First-principles data

## CoV2S2Se2 (space group Cm), +0.5% biaxial strain in the (001) plane
DFT-LDA results
calculated band-gap energy: 0.00 eV

## ordered Mg0.375Zn0.625Se (space group Pm)
DFT (PBEsol) results
harmonic mean of the directional hole effective masses: 0.375 m₀

## AlB2-type YB2
WC results
electronic DOS in a window of about ±0.2 eV centered on the Fermi energy: 0.330 states/eV per atom
average v_F: 6.008 10⁵ m/s

## Hf2N2S (space group Immm)
DFT (PBEsol) results
formation enthalpy: -1.85 eV atom⁻¹

## Zn2SeTe (space group Amm2)
DFT (PBEsol) results
remark: doubtful: it includes the strain energy of another functional's geometry
formation enthalpy: -0.27 eV atom⁻¹

## InB7N8 (space group Cm)
HSE06@PBE results
remark: doubtful: the step to a band edge, which was taken from another method's bands, may not hold here
calculated band-gap energy: 0.25 eV

## ZnSiN2 (space group R-3m)
DFT (PBE) results
average volume per atom: 8.8 Å^3/atom

## Ag3Ni2In intermetallic (space group P-6m2), +1% (0001) biaxial strain
DFT (PBEsol) results
remark: doubtful
strain energy: 1.794 meV per atom

## magnesium cadmium zinc oxide MgCdZn4O6 (space group P3m1)
DFT (PBEsol) results
calculated band-gap energy: 0.30 eV

## GaSBr, nanosheet
DFT (PBEsol) results
nearest-neighbor distance averaged over all atoms: 2.443 angstrom
thickness between the outermost atoms: 5.555 angstrom
a-axis length: 3.517 angstrom
b-axis length: 5.000 angstrom
mean distance between the gallium site and the 6 closest atoms: 2.483 angstrom

## strontium titanium tantalum oxide Sr2TiTaO6 (space group P4/mmm), +3% strain along the [100] axis, no transverse cell relaxation
WC results
electronic DOS in a window of about ±0.2 eV centered on the Fermi energy: 0.211 states/eV per atom
strain energy: 12.13 meV per atom
σ_uniaxial (tensile > 0): 9.887 GPa

## ordered RbAuI2.5Cl0.5 (space group Cm)
DFT (PBEsol) results
remark: doubtful
harmonic mean of the directional hole effective masses: 0.230 m₀

## ordered Sn0.5Ge0.5O2 (space group Cmmm), +3% biaxial strain parallel to (001), zero out-of-plane strain
SevenNet-l3i5 (machine-learned potential) results
strain energy: 21.36 meV per atom
average in-plane normal stress (+ tensile, − compressive): 9.272 GPa

## TaCd3 intermetallic (space group Pm-3m)
r2SCAN meta-GGA results
electronic DOS in a window of about ±0.2 eV centered on the Fermi energy: 0.351 states/eV per atom
average v_F: 5.604 10⁵ m/s
G_Hill: 53.08 GPa
Hill-averaged Young's modulus: 137.7 GPa
elastic stiffness coefficient c11: 162.5 GPa
elastic stiffness coefficient c12: 88.53 GPa

## vanadium niobium oxide VNbO4 (space group P-4m2)
PET-OMat-S (machine-learned potential) results
lowest zone-center optical phonon frequency (negative if imaginary): -65.52 1/cm

## ordered VS1.5Se0.5, nanosheet
DFT-LDA results
remark: doubtful
electron work function: 5.40 eV

## Fe (space group I4/mmm), shear strain of +2.25% between the [110] and [001] directions
MEAM (force field) results
strain energy: 1.388 meV per atom
shear stress τ: 1.693 GPa

## ordered GaTe0.5Se0.5 (space group R3m), -3.6% biaxial strain parallel to (0001), zero out-of-plane strain
r2SCAN+D3(BJ) results
lowest zone-center optical phonon frequency (negative if imaginary): 56.61 1/cm

## hafnium zirconium titanium nitride Hf2Zr3Ti2N7 (space group C2/m)
SevenNet-0 (machine-learned potential) results
remark: without LO-TO splitting
highest phonon wavenumber at q = 0 (without LO–TO splitting): 562 1/cm

## ordered In0.75Ga0.25As (space group Amm2), P = 6 GPa
DFT (PBE) results
a-axis length: 4.162 angstrom
b-axis length: 8.344 angstrom
cell parameter along the c axis: 11.80 angstrom
crystallographic density D_x: 5.787 g/cm^3
nearest-neighbor distance averaged over all atoms: 2.510 angstrom
shortest In–neighbor distance in the first coordination shell: 2.563 angstrom

## ordered TiGe0.5Si1.5 (space group C2), -4.5% biaxial strain parallel to (001), zero out-of-plane strain
vdW-DF-cx results
electronic DOS in a window of about ±0.2 eV centered on the Fermi energy: 0.358 states/eV per atom

## hafnium zirconium nitride HfZr2N3 (space group Cm), uniaxial strain ∥ [001]: +1.2%
r2SCAN meta-GGA results
average volume per atom: 12.0 Å^3/atom

## MgSnGe2Sb4 (space group Cm), uniaxial strain ∥ [010]: +3%
r2SCAN meta-GGA results
largest Mg–ligand distance in the first coordination shell: 3.487 angstrom
mean strain normal to the load axis: -0.732 %

## strontium hafnium titanium oxide Sr3HfTiO7 (space group I4mm)
DFT (PBEsol) results
m_e*: 0.65 m₀